Q: What does r2SCAN+rVV10 give for NpHfS4 [C2/m]?
A: The average electron effective mass is 4.10 m_e.

Task: estimate the r2SCAN+rVV10 result for tetragonal RaSnF4 [P4/nmm].
Answer: average electron effective mass 0.66 m_e

Q: What does r²SCAN give for triclinic KAgHF6 [P1]?
A: The average electron effective mass is 49.00 m_e.

Q: What does r²SCAN give for triclinic Cu3OF5 [P-1]?
A: The average electron effective mass is 6.60 m_e.

Task: estimate the r²SCAN result for monoclinic CuAsO4 [C2/c].
Answer: average electron effective mass 4.60 m_e

Task: estimate the r²SCAN result for monoclinic Cs2NaCo(CN)6 (cesium sodium hexacyanocobaltate(III)) [P21/c].
Answer: average electron effective mass 33.00 m_e

Task: estimate the r²SCAN result for monoclinic La4TiO4Se4 [C2/m].
Answer: average electron effective mass 0.85 m_e

Task: estimate the r2SCAN+rVV10 result for triclinic Ag14Sn2Te9 [P-1].
Answer: average electron effective mass 0.20 m_e

Q: What does r²SCAN give for orthorhombic CaBiGaO4 [Cmcm]?
A: The average electron effective mass is 0.77 m_e.

Task: estimate the r2SCAN+U+rVV10 result for monoclinic V3SBr4Cl3 [Cm].
Answer: average electron effective mass 14.00 m_e

Q: What does r²SCAN give for monoclinic K2Cu3PdF12 [C2]?
A: The average electron effective mass is 8.80 m_e.

Q: What does r2SCAN+rVV10 give for monoclinic Ag2CdGeTe2Se2 [C2]?
A: The average electron effective mass is 0.09 m_e.

Task: estimate the r2SCAN+rVV10 result for triclinic C13H11NO5 [P-1].
Answer: average electron effective mass 7.20 m_e

Q: What does r²SCAN give for monoclinic Mg2TaN3 [C2/c]?
A: The average electron effective mass is 0.64 m_e.

Task: estimate the r2SCAN+rVV10 result for orthorhombic Cs2RbSrBr5 [Immm].
Answer: average electron effective mass 0.44 m_e

Q: What does r2SCAN+rVV10 give for orthorhombic Rb2KInSb2 [Ibam]?
A: The average electron effective mass is 0.52 m_e.